We ran RPBE//rev-vdW-DF2 on the reaction Al(Me-amd)(CH3)* → Al(CH3)* + Me-amd* on Cu(111) (Me-amd: N,N'-dimethylacetamidinate) (remark: this method puts whole depositions too far uphill) and found that its surface reaction energy ΔE, each adsorbate in its own cell is 1.05 eV.

We ran transition-state theory on HSE06-D3(BJ)//r²SCAN+rVV10 on the reaction O-H* + MoOCl4 → O-MoCl4(OH)* on amorphous WO3 with 4.1 OH per nm² (a model of tungsten's native oxide) (1.46 nm² cell, gas at 10 Pa) (remark: r2SCAN+rVV10 missed its lab check on sticking probabilities; one patch of a glass that a learned potential made; other bonds change too; the product can fall back, so it assumes a further step that takes 1 s; the saddle may be that of another motion; with estimated vibrations) and found that its log₁₀ of the net reaction rate per surface site (s⁻¹) at 150 °C, side reactions ignored is -10.6, its log₁₀ of the net reaction rate per surface site (s⁻¹) at 250 °C, side reactions ignored is -11.2, its log₁₀ of the net reaction rate per surface site (s⁻¹) at 350 °C, side reactions ignored is -11.7 and its log₁₀ of the net reaction rate per surface site (s⁻¹) at 450 °C, side reactions ignored is -12.1.

We ran rev-vdW-DF2 on adsorbed SiCl2I2 on silicon-terminated MoSi2(10-11) (hexagonal polymorph) (remark: this method missed its lab check on binding energies) and found that its ΔG_ads (harmonic approximation, 200 °C, 10 Pa) is 0.70 eV, its ΔG_ads (harmonic approximation, 300 °C, 10 Pa) is 0.96 eV and its ΔG_ads (harmonic approximation, 400 °C, 10 Pa) is 1.23 eV.

We ran r²SCAN on HfO2:Ti (Pca2₁, Ti on 6.25% of cation sites) ((001) film, εxx = εyy = -2%, single SQS cell (Hf30Ti2O64), lowest unconstrained switching pathway found, 32 f.u. switched) (remark: not checked against measurements; the path passes a structure below both polar states) and found that its energy barrier for polarization reversal is 31.8 meV per formula unit.

When H substituting for Si in an off-center position in titanium monosilicide [Pnma] is calculated with RPBE (remark: not checked against measurements), the E_f − E_f,min for H sites, Ti-rich limit bounded by zero native defect formation energy is 0.00 eV, the E_f − E_f,min for H sites, Si-rich limit bounded by zero native defect formation energy is 2.62 eV and the formation energy relative to the most stable H site, at the midpoint of the chemical potential range is 1.02 eV.

When (111) cleavage with Au replacing Al atoms at the fracture plane in aluminum [Fm-3m] (Γ_Au = 3.63 nm⁻² (1 per 4 primitive 2D cells), cell charge q = 0, cleaved between atomic planes spaced by 2.30 Å) is calculated with PBEsol on rescaled r²SCAN geometries (remark: not checked against measurements), the W_sep(with Au) − W_sep(pure) per Au atom for rigid cleavage is -0.14 eV, the σ_max of the rigid traction–separation curve (estimated at the r²SCAN peak position) is 12.0 GPa and the relative change in maximum cleavage stress with respect to the pristine crystal, estimated at the separation where the r²SCAN traction peaks is -1.2 %.

We ran r²SCAN+rVV10//rev-vdW-DF2 on CH2CHCH adsorbed on the Rh(211) surface (remark: the same calculation in rev-vdW-DF2 missed its lab check; the slab's lower magnetic state isn't used) and found that its formation energy relative to CH4(g) and H2(g) is 2.20 eV.

We ran HSE06-D3//r²SCAN+rVV10 on O3 adsorbed on GaN(0001), with NH2 on three in four of the top Ga atoms and NH3 on the rest (coverage 0.95 per nm², reacted: split into O (on N) and O2 (unbound), 1 O-O bond opened) (remark: not checked against measurements; the slab has an unscreened polarization field; other products may be lower) and found that its energy change on reactive adsorption of the gas-phase molecule (negative if exothermic) is -2.13 eV.

When gaseous TiCpH (name: (cyclopentadienyl)hydridotitanium) is calculated with ωB97X-D3(BJ), the Hirshfeld charge q(Ti) is 0.34 e, the sum of Hirshfeld atomic charges over the C5H5 ligand is -0.11 e, the Hirshfeld partial charge on the terminal hydrogen bound to the central titanium is -0.24 e, the Hirshfeld spin population on the Ti atom is 1.83, the Hirshfeld spin density on the cyclopentadienyl ligand is 0.17 and the Hirshfeld atomic spin population of the lone hydrogen atom on the central titanium is 0.00.

We ran ωB97X-D3(BJ) on gaseous Mo(O)H⁻ (quintet, anion of: hydridooxomolybdenum) (remark: a ground state's spin is unsure) and found that its harmonic vibrational frequency of mode 1 of 3 (ascending order) is 523 cm⁻¹, its harmonic vibrational frequency of mode 2 of 3 (ascending order) is 906 cm⁻¹ and its harmonic vibrational frequency of mode 3 of 3 (ascending order) is 1585 cm⁻¹.

When the gas-phase ion-pair process e⁻ + SiCl2(SH) → SiCl2⁺ + SH⁻ + e⁻ is calculated with CCSD(T)//ωB97X-D3(BJ) (remark: not checked against measurements), the thermochemical threshold Eth(0 K) is 9.34 eV.

When a surface Mo atom (bonded to 3 N; 0.3 Å below the surface's top heavy atom; one of 8 alike) of bare (001) face of beta-Mo2N is calculated with PBEsol ΔSCF on r²SCAN+rVV10 geometries (remark: its lab check passed, but had no case like this; its calibration, in a metal, may not carry over), the Mo 3d5/2 BE (vs. EF, one-point calibration to experiment) is 228.18 eV.